With r2SCAN, we obtain for interstitial O near the interface of Al2O3 on cation-terminated In0.5Ga0.5As(001) (9.0 Å into the In0.5Ga0.5As from interface 2, the lower cation-terminated (001) face of In0.5Ga0.5As against Al2O3, bonded to 1 As + 1 Ga at charge 0, bonded to 2 Ga + 2 In at charge -2) (remark: one site in one model; one charge is only metastable; its depth differs with its charge; the same calculation in HSE06 missed its lab check) a defect transition level (0/-2) above EV of In₀.₅Ga₀.₅As of 0.80 eV.